Simulation summary

When the point defect Nb_Si in alpha-quartz silicon dioxide (overall spin moment 0 μB when the defect charge is +1, 1 μB when it is 0) is calculated with HSE06 hybrid DFT, the generalised configuration coordinate offset ΔQ between the +1 and 0 charge states is 3.22 amu^½ Å and the largest shift in atomic position between the relaxed +1 and 0 charge states is 0.33 angstrom.